At the GW (G₀W₀@r2SCAN) level, Rb4KH5 (space group R-3m) shows a calculated band gap of 5.47 eV.